orthorhombic CuMg2O3 [No. 71] by PBEsol -> density of states within about 0.2 eV of the Fermi level 0.114 states/eV per atom
monoclinic Al5Co [No. 10], -1% biaxial strain in the (001) plane by PBE -> density of states within about 0.2 eV of the Fermi level 0.373 states/eV per atom, energy relative to the unstrained cell 1.556 meV/atom, mean in-plane stress, positive in tension -1.679 GPa
rock-salt SbSn [No. 225], +3% biaxial strain in the (001) plane by SCAN -> density of states within about 0.2 eV of the Fermi level 0.501 states/eV per atom, mean Fermi velocity 12.87 10⁵ m/s, energy relative to the unstrained cell 22.77 meV/atom, mean in-plane stress, positive in tension 3.853 GPa
monoclinic ordered Hf0.5Ti2.5CN [No. 5] by vdW-DF2 -> density of states within about 0.2 eV of the Fermi level 0.864 states/eV per atom